Calculated properties

Within harmonic transition-state theory on rev-vdW-DF2, Mo(C6H6)(NH3)* → Mo(C6H6)* + NH3* on the Mo/N-terminated β-Mo2N(001) surface (remark: this method missed its lab check on barriers; the program warned about an electronic state) is found to have a log10 of the reverse rate constant in s⁻¹ at 300 °C, per site at unit coverages of 5.7.

the reaction Ru(Me-amd)2(CO)2* + O* → Ru(Me-amd)2(CO)* + CO2* on Ru(0001) (Me-amd: N,N'-dimethylacetamidinate) was studied in harmonic transition-state theory on rev-vdW-DF2 (remark: this method missed its lab check on barriers; only an estimate, as no saddle converged), where its log10 of the site-normalized forward rate constant in s⁻¹ at unit coverages, 200 °C equals -0.3, its log10 of the site-normalized forward rate constant in s⁻¹ at unit coverages, 300 °C equals 1.9, its log10 of the site-normalized forward rate constant in s⁻¹ at unit coverages, 400 °C equals 3.5 and its log10 of the reverse rate constant in s⁻¹ at 300 °C, per site at unit coverages equals 3.6.

Within HISS, a single Cl-for-O substitution in amorphous-phase InGaZnO4 (EF = E_CBM, chemical potentials from ½Cl2 and ½O2, O site with bonds of 1.97 Å to Zn, 2.01 Å to Ga, and 2.11 and 2.54 Å to In before substitution) (remark: a learned potential made the glass; not checked against measurements; one site in one model) is found to have a formation energy at charge +1 of 1.94 eV.

the electron-induced dipolar dissociation of gaseous GaFI2 into F⁻ and GaI2⁺ was studied in r2SCAN-D4//ωB97X-D3(BJ) (remark: not checked against measurements), where its 0 K thermochemical threshold energy equals 9.20 eV.